Calculated properties

Cu2B2SeS3 (space group C2) by HSE06 with spin-orbit coupling where it matters, at 300 K => density-of-states mass of the holes in HSE06 0.74 mₑ
sulvanite-type NbCu3Te4 by HSE06 with spin-orbit coupling where it matters, at 300 K => density-of-states mass of the holes in HSE06 0.72 mₑ
barium copper tin sulfide (space group P3121) by HSE06 with spin-orbit coupling where it matters, at 300 K => density-of-states mass of the holes in HSE06 1.12 mₑ
CuGe12Si16P3 (space group P1) by HSE06 with spin-orbit coupling where it matters, at 300 K => density-of-states mass of the holes in HSE06 0.75 mₑ